Computed values

ordered Hf0.5Zr0.5NbSi [I4mm], Al dopant on a Si site (Al_Si) (next to 4 Hf, 4 Nb and 1 Zr), site fraction 1/10; r2SCAN+SOC; substitution energy 1.4 eV
CoNi4Si10 (cobalt nickel silicide) [C2/m], Sb dopant on a Si site (Sb_Si) (site 1 of 5), site fraction 1/30; HSE06; density of states within about 0.4 eV of the Fermi level 0.187 states/eV per atom
Fe2Pd7 intermetallic [Fmmm], (010) slab, 11.3 Å slab; HSE06 (remark: doubtful: it includes the strain energy of another functional's geometry); surface energy 1.4 J/m²
In2Ga2N3As [Cm], (010) surface, 6.8 Å film; r²SCAN; ionization potential 5.2 eV
CaLa2Zn [P4/mmm]; r²SCAN; lattice constant a 3.872 Å; lattice constant c 9.077 Å
TaNb2Mn3 intermetallic [P4/mmm], (110) slab, 4.3 Å slab; PBEsol; work function 4.4 eV
MnPt2Se6 [C2/m], sheet, 2 layers; HSE06; electron affinity 5.0 eV
ZnPS3 [P-1], sheet, 1 layer; HISS (remark: doubtful); hole mass (harmonic mean over directions) 0.706 m_e